First-principles data

Formula & Case & Theory & Remark & Binding energy Eb of the fluorine 1s level with respect to the vacuum level of the surface without adsorbates (calibrated to one measured line) [eV] \\
\hline
β-Si₃N₄(0001) with 6.0 F and 6.0 NH per nm² & surface F atom (bonded to Si, and to Hf of the adsorbate; level with the adsorbate-free surface's top heavy atom) beside intact adsorbed HfBr4, surface coverage 0.67 nm⁻² & HSE06 ΔSCF on r2SCAN+rVV10 geometries & its lab check passed, but had no case like this & 692.26 \\